Within rev-vdW-DF2, chlorine-assisted abstraction SiH4* + Cl* → SiH3* + HCl* on Mo(110) precovered with 8.9 Cl per nm² (slab cell with a surface area of 1.12 nm²) (remark: not checked against measurements; an adsorbed state may be short-lived; it may split as it lands; the layer rearranges into a higher form than its reference, and a lower one may exist) is found to have a ΔEr (each adsorbed species calculated separately) of 0.78 eV.
the reaction CHNH* → CH* + NH* on Si-terminated TaSi2(10-12) was studied in harmonic transition-state theory on optB88-vdW//rev-vdW-DF2 (remark: the same calculation in rev-vdW-DF2 missed its lab check on barriers; the surface itself rearranges), where its common logarithm of the rate constant of the back reaction in s⁻¹ per site, at 300 °C and unit coverages equals -3.1.
Within rev-vdW-DF2, Si2Cl6 adsorbed on Si-terminated PtSi(011) (axes b < a < c) (remark: this method missed its lab check) is found to have a chemisorption or physisorption energy (negative if bound) of -0.51 eV and a formation energy w.r.t. HCl(g) + SiH4(g) + H2(g) of -5.25 eV.
A Ga atom (bonded to 4 O; 3.76 Å from the defect) at an O vacancy holding one H (charge +1; as H on metal; the missing O was bonded to 2 In, 1 Ga and 1 Zn; nearest metals In at 1.8 Å, Zn at 2.2 Å, Ga at 2.2 Å, In at 2.5 Å and Zn at 3.4 Å) in amorphous In-Ga-Zn oxide (In:Ga:Zn = 1:3:6) was studied in LAK on r²SCAN geometries (remark: such values missed their lab check; a learned potential made the glass; includes a lasting rearrangement of the glass), where its ⁷¹Ga quadrupolar coupling constant C_Q equals 18.5 MHz.